Calculated properties

According to r2SCAN meta-GGA, a BeZnS2(1 0 0) slab (P-4m2, tetragonal) has a surface energy σ of 0.58 J m-2. At the r2SCAN meta-GGA level, MgPaCAs (P4/nmm, tetragonal) shows a magnetization M of 0.00 μ_B/atom. According to r2SCAN+rVV10, a WTiO4(0 2 1) slab (Cmcm, orthorhombic) has a workfunction of 5.15 eV. At the r2SCAN meta-GGA level, BiSc2Sb (R-3m, rhombohedral) shows a formation energy per atom of -0.98 eV atom⁻¹.